DFT results

orthorhombic calcium titanate by r2SCAN meta-GGA → magnetic moment 0.00 μ_B/atom
Co3 Fe1 Ge1 in R3m by r2SCAN meta-GGA → magnetic moment 1.54 μ_B/atom